{"compound": "adsorbate-free W (110) facet", "system": "surface W atom (bonded to 10 W, and to F of the adsorbate; 0.1 Å above the adsorbate-free surface's top heavy atom; one of 2 alike) beside adsorbed atomic F, coverage = 0.88/nm2", "method": "r2SCAN+rVV10", "smallest bonded W–W distance [Å]": 2.70, "largest bond length d(W–W) [Å]": 3.21, "interatomic distance of the W-F bond (substrate to adsorbate) [Å]": 2.13}